{"compound": "ZrCd", "space_group": "P4/nmm", "system": "(110) slab, 8.7 Å thick film", "method": "r2SCAN", "mean nearest-neighbor separation [Å]": 3.023, "slab thickness d between the centres of the outermost atoms [Å]": 6.511, "shortest interatomic distance d_min [Å]": 3.010}
{"compound": "Sn3S4Se2", "space_group": "C2/m", "system": "nanosheet, 1L nanosheet", "method": "r2SCAN+D3(BJ)", "mean nearest-neighbor separation [Å]": 2.596, "vertical distance between the top and bottom atoms [Å]": 3.212, "a-axis lattice constant [Å]": 3.714, "b [Å]": 19.26}
{"compound": "V3Ni2", "space_group": "I4/mmm", "system": "(001) slab, 9.5 Å thick film", "method": "r2SCAN", "mean nearest-neighbor separation [Å]": 2.506, "slab thickness d between the centres of the outermost atoms [Å]": 7.322, "shortest interatomic distance d_min [Å]": 2.506}
{"compound": "Sc2RuPd", "space_group": "P4/mmm", "system": "(110) slab, 6.8 Å thick film", "method": "r2SCAN", "mean nearest-neighbor separation [Å]": 2.723, "slab thickness d between the centres of the outermost atoms [Å]": 4.624, "shortest interatomic distance d_min [Å]": 2.633}
{"compound": "TaVGe", "space_group": "Pnma", "system": "(010) slab, 3.4 Å thick film", "method": "r2SCAN", "mean nearest-neighbor separation [Å]": 2.414, "slab thickness d between the centres of the outermost atoms [Å]": 2.307, "shortest interatomic distance d_min [Å]": 2.151}
{"compound": "Mg3NiIn3Ge2", "space_group": "P-62m", "system": "(10-10) surface, 18.8 Å film", "method": "r2SCAN", "mean nearest-neighbor separation [Å]": 2.731, "slab thickness d between the centres of the outermost atoms [Å]": 16.91, "shortest interatomic distance d_min [Å]": 2.653}
{"compound": "LaZrPd2Sb2", "space_group": "P-3m1", "system": "(11-20) surface, 9.1 Å film", "method": "r2SCAN", "mean nearest-neighbor separation [Å]": 2.770, "slab thickness d between the centres of the outermost atoms [Å]": 7.378, "shortest interatomic distance d_min [Å]": 2.613}
{"compound": "Mg3Y2Co2", "space_group": "Cmmm", "system": "(100) slab, 5.6 Å thick film", "method": "PBEsol", "mean nearest-neighbor separation [Å]": 2.619, "slab thickness d between the centres of the outermost atoms [Å]": 4.104, "shortest interatomic distance d_min [Å]": 2.214}